Calculated properties

Ca2TaMoO6 [P21/m] by r2SCAN+U -> net magnetic moment μ 0.00 μ_B/atom
tetragonal spinel cadmium manganite(001) slab by r²SCAN -> surface energy γ 0.92 J/m2
HoTi₂Ga₄ [I4/mmm, tetragonal] by r²SCAN -> compression modulus 104 GPa
Cu₃Cr₄Te₈ [Imm2, orthorhombic] by r²SCAN -> E_f -0.36 eV atom⁻¹